Computed values

DFT-r2SCAN run on W2Co3Cu (space group R-3m, No. 166) (remark: doubtful: the cells may be in different spin or electronic states, so their differences needn't come from the stated change) finished: frequency of the lowest Γ-point optical mode (negative values denote imaginary frequencies) = 112.3 cm-1
DFT-r2SCAN run on CsSbCl6 (space group R-3, No. 148), +1.2% biaxial strain parallel to (0001) finished: frequency of the lowest Γ-point optical mode (negative values denote imaginary frequencies) = 35.96 cm-1, orientationally averaged electronic relative permittivity ε_r,∞ = 2.829, isotropically averaged refractive index n(λ → ∞) = 1.682
DFT-PBEsol run on Cs3WO3F3 (space group R3, No. 146) finished: frequency of the lowest Γ-point optical mode (negative values denote imaginary frequencies) = 42.52 cm-1, orientationally averaged electronic relative permittivity ε_r,∞ = 2.770, isotropically averaged refractive index n(λ → ∞) = 1.664, birefringence Δn (n_e − n_o) = -0.063
PET-OMAD-S (machine-learned potential) run on CdHg2S2Se (space group R3m, No. 160) finished: frequency of the lowest Γ-point optical mode (negative values denote imaginary frequencies) = 19.21 cm-1
DFT-PBEsol run on NaBiTe2 (space group R-3m, No. 166) finished: frequency of the lowest Γ-point optical mode (negative values denote imaginary frequencies) = 72.95 cm-1, orientationally averaged electronic relative permittivity ε_r,∞ = 13.97, isotropically averaged refractive index n(λ → ∞) = 3.738
DFT-PBEsol run on NbMo2 (space group P4/nmm, No. 129) finished: frequency of the lowest Γ-point optical mode (negative values denote imaginary frequencies) = 96.29 cm-1, basal-plane resistivity due to electron-phonon scattering at 300 K = 5.636 μΩ·cm, phonon-limited resistivity along the c axis at 300 K = 7.422 μΩ·cm, EPC constant λ = 0.322, electron mean free path at 300 K = 14.61 nm
DFT-PBEsol run on NaZr2BiTe2 (space group R-3m, No. 166) finished: frequency of the lowest Γ-point optical mode (negative values denote imaginary frequencies) = 72.34 cm-1
sX-LDA run on hexagonal CdTe finished: frequency of the lowest Γ-point optical mode (negative values denote imaginary frequencies) = 29.65 cm-1
SevenNet-l3i5 (machine-learned potential) run on Tl2PbGeBr6 (space group R3, No. 146) finished: frequency of the lowest Γ-point optical mode (negative values denote imaginary frequencies) = 21.64 cm-1
r²SCAN+D3(BJ)-ATM run on SrGaAlTe4 (space group P4/nbm, No. 125) finished: frequency of the lowest Γ-point optical mode (negative values denote imaginary frequencies) = 42.65 cm-1
DFT-PBEsol run on Ca3Cu2Zn2P4 (space group P-3m1, No. 164), -4.5% [0001] uniaxial strain, lateral dimensions fixed finished: frequency of the lowest Γ-point optical mode (negative values denote imaginary frequencies) = 61.41 cm-1
r²SCAN+D3(BJ) run on SbAsS3 (space group Pmn21, No. 31) finished: frequency of the lowest Γ-point optical mode (negative values denote imaginary frequencies) = -61.21 cm-1